DFT results

With r²SCAN+rVV10, we obtain for Tl2Ag2TeS [P2_1/m, monoclinic] a ΔE_f of -0.25 eV/atom. Calculations on NbS4 [Ibam, orthorhombic] with HSEsol yield a ΔE_f of -0.80 eV/atom.